DFT results

| Crystal | Symmetry | Case | Theory | Remark | γ_surf [J/m²] |
|---|---|---|---|---|---|
| (011)-oriented AlGe8Sb surface | Imm2 | - | r2SCAN+rVV10 | may be polar | 1.16 |
| ErTaRu2 | Fm-3m | (331) surface | DFT-r2SCAN | - | 2.24 |
| (20-25)-oriented NOTi3 surface | R-3 | - | DFT-r2SCAN | - | 2.17 |
| (110)-oriented TcTi2V surface | Fm-3m | - | DFT-r2SCAN | - | 2.34 |
| (110)-oriented Au3Ge5P6 surface | I-43m | - | r2SCAN+rVV10 | perhaps lowered by a distortion | 1.30 |
| (110)-oriented AsNiSc surface | F-43m | without spin polarization | DFT-r2SCAN | - | 1.69 |
| (100)-oriented PPtSb surface | P213 | - | DFT-r2SCAN | - | 1.07 |
| (110)-oriented MgRhScSn surface | F-43m | - | DFT-PBEsol | - | 1.14 |